Computed values

When Ba3AsN in P63/mmc is calculated with r²SCAN+rVV10, the calculated density is 5.58 g/cm³, the energy above the convex hull of competing phases is -49 meV atom⁻¹ and the energy of cohesion is 3.98 eV atom⁻¹.